First-principles data

* Al$_4$CO$_4$ [Cmc2$_1$]: r²SCAN+rVV10 magnetic moment 0.00 μB/atom
* K2Zn3SiAs4 [Ibam], (001) surface: DFT-r2SCAN ionisation energy 2.01 eV
* (112) AlYBa$_2$Te$_5$ surface [Cmc2$_1$]: DFT-r2SCAN surface energy γ 0.47 J m-2
* normal spinel In$_2$MgS$_4$: derived from AMSET without the carriers' screening of phonons (r²SCAN's bands fitted to HSE06's, with spin-orbit coupling), and from the phonons' Boltzmann equation (r²SCAN+rVV10) dimensionless figure of merit at 600 K, optimised over electron concentration, with the phonon thermal conductivity scaled from 300 K 0.148
* ZrBiO$_4$ [P$\bar{1}$]: r²SCANh calculated E$_g$ (direct) 2.27 eV, calculated E$_{gap}$ with SO coupling 2.27 eV, calculated density 7.66 g/cm3
* orthorhombic MgGeN$_2$ [Pna2$_1$]: DFT-HSE06 n-type Fermi surface complexity factor N$_v$*K* from HSE06 1, smallest principal electron effective mass (HSE06) 0.26 m0, largest principal electron effective mass (HSE06) 0.28 m0, smallest HSE06 direct gap between the first and second conduction bands near the band edge 2.31 eV, assured n-type complexity factor calculated with the HSE06 hybrid functional 1, assured electron DOS mass m$_{de}$ calculated with the HSE06 hybrid functional 0.26 m0
* Cd$_5$Au$_4$Rb$_2$ [Fmmm]: DFT-r2SCAN calculated density 8.33 g/cm3, signed distance to the hull of all other phases (positive above) 37 meV per atom, atomisation energy per atom 2.10 eV/atom, Fermi-level density of states 0.27 per eV per atom
* Sc5Si2Bi2 [Cmce]: DFT-r2SCAN magnetic moment 0.00 μB/atom
* double perovskite MoMnBa$_2$O$_6$ [Fm$\bar{3}$m]: DFT-r2SCAN magnetic moment 0.00 μB/atom
* (111) pyrochlore Ta$_2$Cd$_2$O$_7$ surface: DFT-r2SCAN surface energy γ 1.42 J m-2
* ZnGdSi$_3$ [I4mm]: r²SCAN+rVV10 volume per atom 17.9 Å3/atom
* Co$_2$Fe$_5$ [R$\bar{3}$m]: OFR2 magnetic moment 2.34 μB/atom
* Re7Ni9 [I4/mmm]: DFT-r2SCAN (remark: the magnetic order is undecided) max. atomic moment 0.29 Bohr magnetons, μ$_{0M}$ 0.15 T, absolute DOS spin polarization at E$_F$ 4 %, magnetic energy difference ΔE = E$_{other}$ − E$_{FM}$ (lowest-energy other order) 2 meV per magnetic atom
* (51$\bar{1}$) SnGa$_2$Fe$_8$ surface [C2/m]: DFT-r2SCAN vacuum work function 4.54 eV
* MgPbF$_4$ [Cmc2$_1$]: PBE0, of the electrons alone, at long wavelengths optical anisotropy Δn 0.066, optical index n 1.613
* MoMgYLiO$_6$ [P2$_1$]: DFT-r2SCAN calculated density 4.67 g/cm3, signed distance to the hull of all other phases (positive above) 26 meV per atom, atomisation energy per atom 5.83 eV/atom